{"compound": "Al(dmap) adsorbed on Al-terminated NiAl(100)", "system": "dmap: 1-dimethylamino-2-propoxide", "method": "RPBE//rev-vdW-DF2", "remark": "the same calculation in rev-vdW-DF2 missed its lab check", "formation energy (against Al(s), CH4(g), H2O(g), NH3(g) and H2(g)) [eV]": 3.89}